{"formula": "AuB₃P₃", "sg": "#6", "xc": "PET-OMAD-S (machine-learned potential)", "volume [Å³ per atom]": 16.2}